Simulation summary

crystal  symmetry  case  functional  remark  result
PbCl2  Fm-3m  -  RPBE  -  hole effective mass mh* harmonically averaged over directions 1.753 mₑ
K2AgSbS4  Fddd  -  revPBE  -  hole effective mass mh* harmonically averaged over directions 1.818 mₑ
HfMoO5  Pm  -1.5% uniaxial deformation along [100]  PBE  -  hole effective mass mh* harmonically averaged over directions 2.095 mₑ; E_strained − E_unstrained 1.365 meV/atom; stress along the uniaxial loading direction (positive for tension) -1.953 GPa
HfTiO4  P-4m2  -  GLLB-SC  doubtful  hole effective mass mh* harmonically averaged over directions 1.547 mₑ
SiO2  C2/c  (010) in-plane biaxial strain of -1.6%  PBE  doubtful  hole effective mass mh* harmonically averaged over directions 2.938 mₑ
GeZrO4  R-3m  -  r2SCAN  -  hole effective mass mh* harmonically averaged over directions 0.952 mₑ
WMo3S6Se2  P-6m2  +1.5% uniaxial strain along [11-20]  PBE+D3(BJ)  -  hole effective mass mh* harmonically averaged over directions 0.753 mₑ; E_strained − E_unstrained 2.429 meV/atom; stress along the uniaxial loading direction (positive for tension) 3.012 GPa
Ba2MgCl6  P-3m1  -  AM05  -  hole effective mass mh* harmonically averaged over directions 4.044 mₑ
ZnSn3O4  -  sheet  r2SCAN  -  hole effective mass mh* harmonically averaged over directions 4.969 mₑ
ordered AlSe0.5S0.5  -  2D form  r2SCAN+D4  doubtful  hole effective mass mh* harmonically averaged over directions 2.628 mₑ
GeHfO4  P-42_1m  -  RPBE  -  hole effective mass mh* harmonically averaged over directions 1.971 mₑ
cubic SrZrO3  -  -  LAK  doubtful  hole effective mass mh* harmonically averaged over directions 1.928 mₑ
ordered PtSe0.25S1.75  -  2D form, biaxial in-plane strain ε = +0.5%  r2SCAN  -  hole effective mass mh* harmonically averaged over directions 0.754 mₑ; E_strained − E_unstrained 0.626 meV/atom; average in-plane stress σ2D (+ tensile, − compressive) 0.594 N/m
Li3Ag3Cl5Br  P3m1  -  LDA  -  hole effective mass mh* harmonically averaged over directions 0.829 mₑ
ordered ZnSn0.5Ge0.5N2  Pc  -  PBE  -  hole effective mass mh* harmonically averaged over directions 0.286 mₑ; Voigt–Reuss–Hill shear modulus 77.74 GPa; isotropic Young's modulus in the Voigt–Reuss–Hill (VRH) scheme 198.1 GPa
Mg2SiO4  P-3m1  +2% [0001] uniaxial strain, lateral dimensions fixed  PBEsol  -  hole effective mass mh* harmonically averaged over directions 3.212 mₑ; E_strained − E_unstrained 4.345 meV/atom; stress along the uniaxial loading direction (positive for tension) 6.590 GPa
defect chalcopyrite HgGa2Se4  -  -  GLLB-SC  -  hole effective mass mh* harmonically averaged over directions 0.301 mₑ
ordered AlP0.2As0.8  R3m  -  vdW-DF-cx  -  hole effective mass mh* harmonically averaged over directions 0.262 mₑ
ordered Sn0.25Ge0.25Si0.5O2  Immm  pressure: 9 GPa  mBJ  -  hole effective mass mh* harmonically averaged over directions 1.484 mₑ
KLaSn2O6  I-42m  -1.5% biaxial strain in the (001) plane  PBEsol  -  hole effective mass mh* harmonically averaged over directions 1.372 mₑ; E_strained − E_unstrained 5.575 meV/atom; mean in-plane stress (negative in compression) -4.310 GPa
InGaN2  Cm  +1% uniaxial strain along [010]  PBE  -  hole effective mass mh* harmonically averaged over directions 0.145 mₑ; E_strained − E_unstrained 0.802 meV/atom; stress along the uniaxial loading direction (positive for tension) 1.929 GPa
ordered CsPbCl1.5Br1.5  P-4m2  (001) in-plane biaxial strain of -1%  optB88-vdW  -  hole effective mass mh* harmonically averaged over directions 0.149 mₑ
ordered MoS0.5Se1.5  P-6m2  (0001) in-plane biaxial strain of -0.75%  PBE+D3(BJ)  -  hole effective mass mh* harmonically averaged over directions 1.202 mₑ; E_strained − E_unstrained 1.657 meV/atom; mean in-plane stress (negative in compression) -1.767 GPa
Sb2S3  -  2D form  r2SCAN  doubtful: the k-points may have missed a band edge, or a crossing of bands  hole effective mass mh* harmonically averaged over directions 1.662 mₑ